Calculated properties

compound & space group & case & method & remark & hole eff. mass (directional harmonic avg.) [m₀] \\
\hline
tetragonal B2 N1 P1 & P-4m2 & (001) in-plane biaxial strain of +2.4%, no out-of-plane cell relaxation & rev-vdW-DF2 & - & 0.312 \\
monoclinic At2 Br3 Cl3 Cs3 I1 & Cm & - & r2SCAN+D3(BJ)-ATM & doubtful & 1.406 \\